First-principles data

crystal & symmetry & method & mass enhancement m*/m from DFT+DMFT & Sommerfeld coefficient γ per formula unit from DMFT [mJ/(mol K²)] & DMFT local moment μ$_{loc}$ (instantaneous) [μB] & long-time local moment from DMFT [μB] & charge gap of the paramagnetic DMFT solution [eV] \\
\hline
NbSrO$_3$ & Pnma & PBEsol+DMFT at 600 K, paramagnetic & 1.27 & 5.3 & 1.494 & 0.20 & 0.0 \\